First-principles data

Calculations on ZrTiSe4 (C2/m) with rVV10 yield a theoretical electronic band gap of 0.0 eV.
Calculations on AgAuZnGeTe4 (P2) (2:2 superlattice) with HSE yield a theoretical electronic band gap of 0.4 eV.
With r²SCAN, we obtain for SrCuGe2 (Cmcm) a theoretical electronic band gap of 0.0 eV.
With MS-PBEl, we obtain for Fe2InS2 (I4/mmm) a theoretical electronic band gap of 0.0 eV.